First-principles data

| Formula | Symmetry | System | Theory | Remark | Result |
|---|---|---|---|---|---|
| trigonal Pb₂Cu₂ScCa | P-3m1 | +1.5% biaxial strain parallel to (0001) | HISS | doubtful | E_strained − E_unstrained 4.797 meV/atom |
| cubic perovskite VCsF₃ | - | - | r2SCAN meta-GGA | - | average volume per atom 16 Å³ per atom |
| HgCd4STe4 | R3m | -0.8% biaxial strain in the (0001) plane | GGA-PBEsol | - | theoretical VBM–CBM gap 0.0 eV |
| monoclinic PbSnSr₃Li₄N₆ | Cm | lattice parameters set to Li₄Sr₃SnGeN₆ values | HSE06 hybrid DFT | - | theoretical VBM–CBM gap 2.3 eV |
| cubic Zn₂PdTi | F-43m | - | LAK | - | formation energy from the elements -0.3 eV/atom |
| hexagonal IrTaGe | P-6m2 | lattice parameters set to HfIrGe values | r2SCAN meta-GGA | - | ab-plane ρ × λ 35.68 10⁻¹⁶ Ω m²; product of resistivity and electron mean free path along the c direction 34.63 10⁻¹⁶ Ω m² |
| trigonal Pt₃ZrS₈ | P-3m1 | - | DD-PBE0 | - | theoretical minimum direct energy gap 1.394 eV |
| cubic CoMnZrGe | F-43m | ε_biax = +3% in the (001) plane, all other strains zero | GGA-PBEsol | - | E_strained − E_unstrained 31.96 meV/atom; mean in-plane stress σ_∥ (positive = tensile) 11.99 GPa |
| cubic PbPd₂Mn | Fm-3m | +2.4% biaxial strain parallel to (001) | AM05 | - | net magnetization 1.0 μ_B/atom |
| tetragonal Ti₅MoN₆ | P4/mmm | - | HSE06 hybrid DFT | - | theoretical VBM–CBM gap 0.0 eV |
| orthorhombic NiHf₂Si₂ | Immm | - | HSE06 hybrid DFT | - | electronic density of states near the Fermi level (within about 0.2 eV) 0.421 states/eV per atom; Hill-averaged shear modulus G_H 114.9 GPa; modulus of elasticity (Hill average) 282.3 GPa; ν_VRH 0.228; longitudinal sound speed in the polycrystalline material 5.681 km s⁻¹; v_t (polycrystal) 3.370 km s⁻¹ |
| tetragonal Cd₂K₂F₄BrCl | I4mm | - | vdW-DF3-opt2 | - | average volume per atom 22 Å³ per atom |